First-principles data

* HfTi2N4 [Cmcm], temperature: 1600: PET-MAD corrected by r2SCAN, by classical dynamics average linear CTE (300–1600 K, MD with a DFT-corrected MLIP) 10.8 ppm/°C
* Ru2B3 [P6_3/mmc], temperature: 1600: PET-MAD corrected by r2SCAN, by classical dynamics average linear CTE (300–1600 K, MD with a DFT-corrected MLIP) 8.9 ppm/°C
* Fe3Ir5 [Cmmm], temperature: 1600: PET-OMat corrected by r2SCAN, by classical dynamics average linear CTE (300–1600 K, MD with a DFT-corrected MLIP) 9.6 ppm/°C